rev-vdW-DF2 gives Sb on the Te site (site 3 of 4) in TaMo3S4Te4 (space group Pm, No. 6) (on 1 of 8 sublattice sites) (remark: doubtful: it includes the strain energy of another functional's geometry) a substitution energy of 0.95 eV.

MACE-MPA-0 (machine-learned potential) predicts that a neutral Zn vacancy (14-fold site) in Pd4Zn2GaSn (space group P4/mmm) (32-atom cell, from the pure elements) has a formation energy of 0.49 eV.

LDA predicts that a (11-20) film of ZnSnSbBi (about 9 Å thick (on the ordered crystal's own axes), with As for the outermost Bi) has a calculated band gap of 0.17 eV.

r2SCAN+D3(BJ) gives a neutral Se self-interstitial in Ta2TiPt2Se10 (space group P1, No. 1) (30-atom supercell, elemental reference states) a formation energy of 1.84 eV.

PBEsol gives VMnIr2 (space group P4/mmm, No. 123) (remark: doubtful) a density of states within about 0.4 eV of the Fermi level of 0.838 states/eV per atom, a spin polarisation near the Fermi level of -25.48 % and a largest spin moment on one atom of 2.080 μB.

r2SCAN predicts that BaSr3Sb4O14 (space group Amm2, No. 38) has a mean distance from Ba to its 6 nearest neighbours of 2.607 Å.

HSE06 predicts that a Ga4AlP3As2(11-20) slab (space group R3m, No. 160) (7.8 Å thick) has a mean distance to the nearest neighbour of 2.358 Å, a distance between the film's outermost nuclei of 6.574 Å and a shortest distance between two atoms of 2.325 Å.

r2SCAN gives Sc2C3N6 (space group C2/m, No. 12) a lattice constant a of 13.62 Å, a lattice constant b of 3.508 Å and a lattice constant c of 5.062 Å.

BEEF-vdW gives neutral antisite Nb on the Fe sublattice in NbFe2 (space group Fd-3m, No. 227) (24 atoms per supercell) a density of states within about 0.4 eV of the Fermi level of 1.333 states/eV per atom, a spin polarisation near the Fermi level of -3.70 %, a net spin moment of the cell of 21.2 μB and a largest spin moment on one atom of 1.755 μB.

HSE06 predicts that a BaCaZnBi2(100) slab (space group Cmc21, No. 36) (4.8 Å thick) has a calculated smallest direct gap of 1.241 eV.

HSE06 predicts that a BaAg2In2(100) slab (space group P4/nmm, No. 129) (7.2 Å thick) has a calculated band gap of 0.00 eV.

HSE06 predicts that a neutral H interstitial in HgZn4S5 (space group I-4) (30-atom cell, from the pure elements) (remark: doubtful: it includes the strain energy of another functional's geometry) has a formation energy of 2.08 eV.

GAM predicts that Co on the Ru site in ruthenium triiodide (space group P63/mcm, No. 193) (on 1 of 6 sublattice sites) (remark: doubtful: it includes the strain energy of another functional's geometry) has a substitution energy of 0.10 eV.

PET-OMat-S (machine-learned potential) predicts that a silver antimony disulfide(100) slab (space group Pnma, No. 62) (12.3 Å thick) has a surface energy of 0.29 J/m².

MACE-MPA-0 (machine-learned potential) gives Sr2UCoO6 (space group Fm-3m) a bulk modulus of 107 GPa.

HSE12s gives MnSe2O5 (space group C2/c, No. 15) a calculated widest gap near the Fermi level of 4.196 eV, a calculated gap between filled and empty levels of 4.196 eV and a largest spin moment on one atom of 4.502 μB.

HISS gives a Ca2Cu3O5(100) slab (space group Cmmm, No. 65) (7.7 Å thick) a density of states within about 0.2 eV of the Fermi level of 0.312 states/eV per atom.

r2SCAN+D3(BJ) gives Cl substituting for Te (next to 1 As and 2 Sb) in SbAsTe3 (space group Pnma) (1 in 24) a lattice constant a of 10.26 Å, a lattice constant b of 4.175 Å, a lattice constant c of 14.66 Å, a mean distance from the doped site to its 3 nearest neighbours of 2.886 Å and a change in volume per atom of -0.239 %.

PBEsol gives a RuRh3(111) slab (space group Pm-3m, No. 221) (8.7 Å thick) a calculated band gap of 0.00 eV.

vdW-DF-cx predicts that a neutral vacant Ru site (next to 4 Rh and 8 Ru) in Ru2RhPt (space group P4mm, No. 99) (32-atom supercell, elemental reference states) (remark: doubtful: it includes the strain energy of another functional's geometry) has a formation energy of 3.04 eV.

PBEsol predicts that an Ag3In(100) slab (space group Pmmn, No. 59) (4.7 Å thick) has a density of states within about 0.2 eV of the Fermi level of 0.440 states/eV per atom.

PBEsol+SOC predicts that a ScTaGa(100) slab (space group P4/nmm, No. 129) (9.7 Å thick) has a density of states within about 0.2 eV of the Fermi level of 0.906 states/eV per atom.

HISS gives a W4Pt5Cu(101) slab (space group P4/mmm, No. 123) (10.8 Å thick) a density of states within about 0.2 eV of the Fermi level of 0.451 states/eV per atom.

HSE06 predicts that vanadium on the Sn site in barium copper tin selenide (space group Ama2, No. 40) (on 1 of 4 sublattice sites) has a calculated gap between filled and empty levels of 0.840 eV, a net spin moment of the cell of 1 μB and a largest spin moment on one atom of 1.306 μB.

HSE06 predicts that In on the Ti site in TiMo2Si2C5 (space group R3m, No. 160) (on 1 of 4 sublattice sites) (remark: doubtful: it includes the strain energy of another functional's geometry) has a substitution energy of 3.31 eV.

optB88-vdW gives Au on the Ir site (site 1 of 2) in Ti2MnIr2NiAl2 (space group P-4m2, No. 115) (on 1 of 8 sublattice sites) a density of states within about 0.4 eV of the Fermi level of 0.439 states/eV per atom.

r2SCAN gives Se substituting for O in SbFeO2F2 (space group C2/c) (1 in 12) a calculated widest gap near the Fermi level of 0.756 eV and a calculated gap between filled and empty levels of 0.756 eV.

r2SCAN predicts that a neutral vacant Ag site in AgCu2SbTe4 (space group I-42m, No. 121) (40 atoms per supercell) has a mean outward shift of the defect site's first shell of neighbours of -0.158 Å and a largest shift of a host atom of 0.166 Å.

PBEsol predicts that Ta12SnAu3 (space group Fm-3, No. 202) has a volume of 17.6 Å³ per atom.

optB88-vdW predicts that a Hf6Zr2N(111) slab (space group Fm-3m, No. 225) (10.3 Å thick) (remark: doubtful: it includes the strain energy of another functional's geometry) has a surface energy of 1.94 J/m².

r2SCAN predicts that a neutral vacant In site (site 1 of 2) in InGaAlP3 (space group Pm, No. 6) (24 atoms per supercell) has a mean outward shift of the defect site's first shell of neighbours of -0.054 Å and a largest shift of a host atom of 0.248 Å.

PET-OMat-S (machine-learned potential) predicts that a neutral Al interstitial in In2Al4N5As (space group P3m1) (48-atom cell, from the pure elements) has a formation energy of 3.14 eV.